Calculated properties

At the DFT-LDA level, Pt5Au [Cmmm] shows a calculated electronic band gap of 0.00 eV. According to PBEsol0, ScLiHfSe4 [Imma, No. 74] has a calculated electronic band gap of 2.23 eV.